Simulation summary

formula	space group	method	remark	result
orthorhombic Ca4PNSe	Cmcm	HSE06+SOC	-	carrier concentration n = p in the undoped material at 900 K 1.3e+15 per cm³
orthorhombic Ga2SeS2	Imm2	r2SCAN+SOC	The undoped crystal's own electrons and holes change the coefficient by 10 μV/K or more up to 10¹⁸ per cm³ at 900 K, and the second set's often at heavier doping and lower temperature too. Those values hang on the gap, and on giving electrons and holes the same relaxation time. r2SCAN usually makes a gap too narrow. HSE06 gives these bands a gap of 1.66 eV	carrier concentration n = p in the undoped material at 600 K 7.2e+14 per cm³; carrier concentration n = p in the undoped material at 900 K 5.7e+16 per cm³
tetragonal NaCuO	I4/mmm	r2SCAN+SOC	The holes are so heavy that they may hop rather than move in bands, which the calculation assumes	carrier concentration n = p in the undoped material at 900 K 2e+16 per cm³
rhombohedral ZrAl8C7	R-3m	HSE06+SOC	-	carrier concentration n = p in the undoped material at room temperature 2.2e+17 per cm³; carrier concentration n = p in the undoped material at 600 K 1.1e+19 per cm³; carrier concentration n = p in the undoped material at 900 K 4.6e+19 per cm³
NaCdAs	Pnma	r2SCAN+SOC	The undoped crystal's own electrons and holes change the coefficient by 10 μV/K or more up to 10¹⁹ per cm³ at 300 K, up to 10¹⁹ at 600 K and up to 10²⁰ at 900 K, and the second set's often at heavier doping and lower temperature too. Those values, of which some even have their sign reversed, hang on the gap, and on giving electrons and holes the same relaxation time. r2SCAN can close a real gap. HSE06 gives these bands a gap of 0.14 eV	carrier concentration n = p in the undoped material at room temperature 3.5e+17 per cm³; carrier concentration n = p in the undoped material at 600 K 2e+18 per cm³; carrier concentration n = p in the undoped material at 900 K 5.6e+18 per cm³
GeSb2Te4	Pbam	r2SCAN+SOC	The undoped crystal's own electrons and holes change the coefficient by 10 μV/K or more up to 10¹⁸ per cm³ at 300 K, up to 10²⁰ at 600 K and up to 10²⁰ at 900 K, and the second set's often at heavier doping and lower temperature too. Those values, of which some even have their sign reversed, hang on the gap, and on giving electrons and holes the same relaxation time. r2SCAN usually makes a gap too narrow. HSE06 gives these bands a gap of 0.38 eV	carrier concentration n = p in the undoped material at room temperature 6.7e+17 per cm³; carrier concentration n = p in the undoped material at 600 K 1.2e+19 per cm³; carrier concentration n = p in the undoped material at 900 K 4.5e+19 per cm³
chalcopyrite CdSnAs2	I-42d	r2SCAN+SOC	The undoped crystal's own electrons and holes change the coefficient by 10 μV/K or more up to 10¹⁹ per cm³ at 300 K, up to 10¹⁹ at 600 K and up to 10²⁰ at 900 K, and the second set's often at heavier doping and lower temperature too. Those values, of which some even have their sign reversed, hang on the gap, and on giving electrons and holes the same relaxation time. r2SCAN usually makes a gap too narrow. HSE06 gives these bands a gap of 0.25 eV	carrier concentration n = p in the undoped material at room temperature 3.5e+17 per cm³; carrier concentration n = p in the undoped material at 600 K 1.7e+18 per cm³; carrier concentration n = p in the undoped material at 900 K 4.6e+18 per cm³
BaBi4O6Br2	I4/mmm	HSE06+SOC	-	carrier concentration n = p in the undoped material at room temperature 6.7e+18 per cm³; carrier concentration n = p in the undoped material at 600 K 3.2e+19 per cm³; carrier concentration n = p in the undoped material at 900 K 7.5e+19 per cm³
tetragonal ordered In0.5Ga0.5S	I4/mcm	r2SCAN+SOC	The undoped crystal's own electrons and holes change the coefficient by 10 μV/K or more up to 10²⁰ per cm³ at 300 K, up to 10²⁰ at 600 K and up to 10²⁰ at 900 K, and the second set's often at heavier doping and lower temperature too. Those values, of which some even have their sign reversed, hang on the overlap, and on giving electrons and holes the same relaxation time. r2SCAN can close a real gap. HSE06 gives these bands no gap	carrier concentration n = p in the undoped material at room temperature 3.5e+19 per cm³; carrier concentration n = p in the undoped material at 600 K 5e+19 per cm³; carrier concentration n = p in the undoped material at 900 K 7.2e+19 per cm³
InSnTe	R-3m	HSE06+SOC	-	carrier concentration n = p in the undoped material at room temperature 1.6e+16 per cm³; carrier concentration n = p in the undoped material at 600 K 4.5e+17 per cm³; carrier concentration n = p in the undoped material at 900 K 2.2e+18 per cm³
rhombohedral ordered BaTe0.5Se0.5	R-3m	r2SCAN+SOC	-	carrier concentration n = p in the undoped material at 900 K 1.3e+15 per cm³
SrCuScSe3	P21/m	HSE06+SOC	-	carrier concentration n = p in the undoped material at 600 K 4.5e+14 per cm³; carrier concentration n = p in the undoped material at 900 K 4.8e+16 per cm³
monoclinic ordered CuGaTe0.5S1.5	C2	r2SCAN+SOC	The undoped crystal's own electrons and holes change the coefficient by 10 μV/K or more up to 10¹⁸ per cm³ at 900 K, and the second set's often at heavier doping and lower temperature too. Those values hang on the gap, and on giving electrons and holes the same relaxation time. r2SCAN usually makes a gap too narrow. HSE06 gives these bands a gap of 1.74 eV	carrier concentration n = p in the undoped material at 600 K 1.9e+15 per cm³; carrier concentration n = p in the undoped material at 900 K 1e+17 per cm³
monoclinic BaAg2SiSe2S2	C2	r2SCAN+SOC	-	carrier concentration n = p in the undoped material at 600 K 5e+14 per cm³; carrier concentration n = p in the undoped material at 900 K 3.2e+16 per cm³
hexagonal ZnO	P6_3mc	r2SCAN+SOC	The undoped crystal's own electrons and holes change the coefficient by 10 μV/K or more up to 10¹⁸ per cm³ at 900 K, and the second set's often at heavier doping and lower temperature too. Those values hang on the gap, and on giving electrons and holes the same relaxation time. r2SCAN usually makes a gap too narrow. HSE06 gives these bands a gap of 2.43 eV	carrier concentration n = p in the undoped material at 600 K 7.5e+14 per cm³; carrier concentration n = p in the undoped material at 900 K 6.1e+16 per cm³
rhombohedral AlSiS	R-3m	r2SCAN+SOC	The undoped crystal's own electrons and holes change the coefficient by 10 μV/K or more up to 10¹⁸ per cm³ at 900 K, and the second set's often at heavier doping and lower temperature too. Those values hang on the gap, and on giving electrons and holes the same relaxation time. r2SCAN usually makes a gap too narrow. HSE06 gives these bands a gap of 1.47 eV	carrier concentration n = p in the undoped material at 600 K 2.4e+15 per cm³; carrier concentration n = p in the undoped material at 900 K 1.5e+17 per cm³
tetragonal MgCuAs	P4/nmm	HSE06+SOC	-	carrier concentration n = p in the undoped material at room temperature 3e+17 per cm³; carrier concentration n = p in the undoped material at 600 K 5.7e+18 per cm³; carrier concentration n = p in the undoped material at 900 K 2.1e+19 per cm³
BaAu2GeTe4	I222	HSE06+SOC	-	carrier concentration n = p in the undoped material at room temperature 1.1e+18 per cm³; carrier concentration n = p in the undoped material at 600 K 7.3e+18 per cm³; carrier concentration n = p in the undoped material at 900 K 1.8e+19 per cm³
cubic Ba2BiAlO6	Fm-3m	r2SCAN+SOC	The undoped crystal's own electrons and holes change the coefficient by 10 μV/K or more up to 10¹⁸ per cm³ at 300 K, up to 10²⁰ at 600 K and up to 10²⁰ at 900 K, and the second set's often at heavier doping and lower temperature too. Those values, of which some even have their sign reversed, hang on the gap, and on giving electrons and holes the same relaxation time. r2SCAN usually makes a gap too narrow. HSE06 gives these bands a gap of 1.24 eV	carrier concentration n = p in the undoped material at room temperature 5.5e+16 per cm³; carrier concentration n = p in the undoped material at 600 K 3.1e+18 per cm³; carrier concentration n = p in the undoped material at 900 K 1.4e+19 per cm³
YNbPd2Sn2	Pmn21	HSE06+SOC	-	carrier concentration n = p in the undoped material at room temperature 6.7e+14 per cm³; carrier concentration n = p in the undoped material at 600 K 5.3e+17 per cm³; carrier concentration n = p in the undoped material at 900 K 7.1e+18 per cm³
orthorhombic Ba2PdH4	Pnma	r2SCAN+SOC	-	carrier concentration n = p in the undoped material at 900 K 5.7e+15 per cm³
orthorhombic BaRu2Ge2	Fddd	HSE06+SOC	-	carrier concentration n = p in the undoped material at room temperature 2.6e+20 per cm³; carrier concentration n = p in the undoped material at 600 K 3.5e+20 per cm³; carrier concentration n = p in the undoped material at 900 K 4.8e+20 per cm³
rhombohedral Ca3Ni7B2	R-3m	r2SCAN+SOC	The undoped crystal's own electrons and holes change the coefficient by 10 μV/K or more up to 10²¹ per cm³ at 300 K, up to 10²¹ at 600 K and up to 10²¹ at 900 K, and the second set's often at heavier doping and lower temperature too. Those values, of which some even have their sign reversed, hang on the overlap, and on giving electrons and holes the same relaxation time. r2SCAN can close a real gap. HSE06 gives these bands no gap	carrier concentration n = p in the undoped material at room temperature 6.4e+20 per cm³; carrier concentration n = p in the undoped material at 600 K 8.4e+20 per cm³; carrier concentration n = p in the undoped material at 900 K 1.2e+21 per cm³
triclinic MgGaAlTe3Se	P1	r2SCAN+SOC	-	carrier concentration n = p in the undoped material at 900 K 1.4e+15 per cm³
Ca3LaP2N	Immm	HSE06+SOC	-	carrier concentration n = p in the undoped material at 900 K 9.4e+15 per cm³
orthorhombic In5As3S3	Pmm2	r2SCAN+SOC	The undoped crystal's own electrons and holes change the coefficient by 10 μV/K or more up to 10¹⁸ per cm³ at 900 K, and the second set's often at heavier doping and lower temperature too. Those values hang on the gap, and on giving electrons and holes the same relaxation time. r2SCAN usually makes a gap too narrow. HSE06 gives these bands a gap of 0.98 eV	carrier concentration n = p in the undoped material at 600 K 2e+16 per cm³; carrier concentration n = p in the undoped material at 900 K 3.4e+17 per cm³
tetragonal MgGa2SiAs4	I-42m	HSE06+SOC	-	carrier concentration n = p in the undoped material at 900 K 2.3e+15 per cm³
orthorhombic CaYCuSeS2	Cmcm	r2SCAN+SOC	-	carrier concentration n = p in the undoped material at 900 K 2.4e+16 per cm³
tetragonal Hf2ZrNi4Bi2Sb2	I-42m	r2SCAN+SOC	The undoped crystal's own electrons and holes change the coefficient by 10 μV/K or more up to 10¹⁸ per cm³ at 600 K and up to 10¹⁹ at 900 K, and the second set's often at heavier doping and lower temperature too. Those values, of which some even have their sign reversed, hang on the gap, and on giving electrons and holes the same relaxation time. HSE06 gives these bands a gap of 0.61 eV	carrier concentration n = p in the undoped material at room temperature 5.2e+14 per cm³; carrier concentration n = p in the undoped material at 600 K 4.5e+17 per cm³; carrier concentration n = p in the undoped material at 900 K 6.4e+18 per cm³
ScRuP	P-62m	r2SCAN+SOC	The undoped crystal's own electrons and holes change the coefficient by 10 μV/K or more up to 10²¹ per cm³ at 300 K, up to 10²¹ at 600 K and up to 10²¹ at 900 K, and the second set's often at heavier doping and lower temperature too. Those values, of which some even have their sign reversed, hang on the overlap, and on giving electrons and holes the same relaxation time. r2SCAN can close a real gap. HSE06 gives these bands no gap	carrier concentration n = p in the undoped material at room temperature 6.8e+21 per cm³; carrier concentration n = p in the undoped material at 600 K 6.8e+21 per cm³; carrier concentration n = p in the undoped material at 900 K 6.8e+21 per cm³
erniggliite (Tl2SnAs2S6)	-	HSE06+SOC	-	carrier concentration n = p in the undoped material at 900 K 4.7e+15 per cm³
tetragonal BaTe3	P-42_1m	r2SCAN+SOC	The undoped crystal's own electrons and holes change the coefficient by 10 μV/K or more up to 10¹⁹ per cm³ at 900 K, and the second set's often at heavier doping and lower temperature too. Those values hang on the gap, and on giving electrons and holes the same relaxation time. r2SCAN usually makes a gap too narrow. HSE06 gives these bands a gap of 1.38 eV	carrier concentration n = p in the undoped material at 600 K 1.3e+16 per cm³; carrier concentration n = p in the undoped material at 900 K 6.8e+17 per cm³